clean TiN(100), tricarbonyl(2,3-dimethylbutadiene)ruthenium adsorbed on a full inhibitor layer of 3-hexyne (bound by hexyne → C6H9* + ½ H2; 2.8 per nm²), less one molecule per cell,, simulation cell cross-section 1.78 nm² | r2SCAN+rVV10 (remark: not checked against measurements; its electronic state is in doubt; the adsorbed precursor has a lower state, perhaps behind a barrier) | adsorption energy for molecular (undissociated) adsorption, negative if favourable -0.94 eV